Calculated properties

crystal; symmetry; method; result
trirutile-type Ta2MgO6; -; r²SCAN; "d_NN(Ta–O) 1.97 Å; d_NN(Mg–O) 2.08 Å"
Cu3PSe4; Pmn21; r²SCAN; "d_NN(P–Se) 2.26 Å; d_NN(Cu–Se) 2.38 Å"
BiSb3Te6; R3m; r2SCAN+rVV10; "d_NN(Sb–Te) 3.00 Å; d_NN(Bi–Te) 3.05 Å"
Ba5SiO4Br6; C2/c; r2SCAN+rVV10; "d_NN(Si–O) 1.63 Å; d_NN(Ba–O) 2.61 Å; d_NN(Ba–Br) 3.15 Å"
AlTbSr2Se5; Cmc21; r2SCAN+rVV10; "d_NN(Al–Se) 2.33 Å; d_NN(Tb–Se) 2.76 Å; d_NN(Sr–Se) 3.09 Å"
Co(HSeO3)2·2H2O; P21/c; r2SCAN+U+rVV10; "d_NN(H–O) 0.98 Å; d_NN(Se–O) 1.68 Å; d_NN(Co–O) 2.05 Å"
TlMgAsO4·6H2O; Pmn21; r2SCAN+rVV10; "d_NN(H–O) 0.98 Å; d_NN(As–O) 1.68 Å; d_NN(Mg–O) 2.06 Å; d_NN(Tl–O) 2.92 Å"
Sn2Cd2As3P; C2; r2SCAN+rVV10; "d_NN(Sn–P) 2.53 Å; d_NN(Cd–P) 2.56 Å; d_NN(Sn–As) 2.61 Å"
In2Cu2SiS6; Cc; r²SCAN; "d_NN(Si–S) 2.10 Å; d_NN(Cu–S) 2.34 Å; d_NN(In–S) 2.48 Å"
4H-GaSe; -; r2SCAN+rVV10; "first-neighbor distance r(Ga–Ga) 2.43 Å; d_NN(Ga–Se) 2.46 Å"
HgPSe2S; P-1; r2SCAN+rVV10; "d_NN(P–S) 1.97 Å; d_NN(P–Se) 2.22 Å; d_NN(Hg–Se) 2.55 Å"
scheelite-type VYO4; -; r²SCAN; "d_NN(V–O) 1.72 Å; d_NN(Y–O) 2.35 Å"
reidite (ZrSiO4); I41/a; r²SCAN; "d_NN(Si–O) 1.65 Å; d_NN(Zr–O) 2.15 Å"
Pd13Te3; Fd-3m; r²SCAN; d_NN(Pd–Te) 2.54 Å
La3CrWO6S3; P63/m; r²SCAN; "d_NN(W–O) 1.93 Å; d_NN(Cr–S) 2.39 Å; d_NN(La–O) 2.44 Å"
NiBiSe; P213; r²SCAN; "d_NN(Ni–Se) 2.49 Å; d_NN(Bi–Ni) 2.66 Å"
BaMo2P3O12; R-3c; r2SCAN+U; "d_NN(P–O) 1.53 Å; d_NN(Mo–O) 2.05 Å; d_NN(Ba–O) 2.76 Å"
RuSr4O6; R-3c; r²SCAN; "d_NN(Ru–O) 2.04 Å; d_NN(Sr–O) 2.45 Å"
Cr2Tl3O8; R-3m; r2SCAN+rVV10; "d_NN(Cr–O) 1.61 Å; d_NN(Tl–O) 2.51 Å"
Mo2Gd2O7; I41/a; r2SCAN+U; "d_NN(Mo–O) 2.01 Å; d_NN(Gd–O) 2.25 Å"
hexagonal HgO; -; r2SCAN+rVV10; d_NN(Hg–O) 2.04 Å
Sc4SiS2; Cmcm; r²SCAN; "d_NN(Sc–S) 2.49 Å; d_NN(Sc–Si) 2.68 Å"
RuCl2F; Immm; r2SCAN+rVV10; "d_NN(Ru–F) 1.98 Å; d_NN(Ru–Cl) 2.35 Å"
pyrite-type RhS2; -; r²SCAN; "first-neighbor distance r(S–S) 2.14 Å; d_NN(Rh–S) 2.42 Å"
HfTe; P4/nmm; r2SCAN+rVV10; d_NN(Hf–Te) 2.93 Å
ZnBaO2; P3121; r²SCAN; "d_NN(Zn–O) 1.92 Å; d_NN(Ba–O) 2.66 Å"
AuTe2F; Cm; r2SCAN+rVV10; "d_NN(Te–F) 2.09 Å; d_NN(Au–Te) 2.67 Å"
AuPd3Mg4; R-3m; r²SCAN; "d_NN(Mg–Pd) 2.72 Å; d_NN(Mg–Au) 2.77 Å"
NiAs-type FeSb; P63/mmc; r²SCAN; "first-neighbor distance r(Fe–Fe) 2.55 Å; d_NN(Fe–Sb) 2.68 Å"
PtTeSe4; C2/m; r2SCAN+rVV10; "d_NN(Pt–Se) 2.54 Å; d_NN(Te–Se) 2.79 Å"
LaZnPO; P4/nmm; r²SCAN; "d_NN(La–O) 2.37 Å; d_NN(Zn–P) 2.48 Å"
MgSrSbBr; R-3m; r2SCAN+rVV10; "d_NN(Mg–Sb) 2.87 Å; d_NN(Sr–Br) 3.06 Å"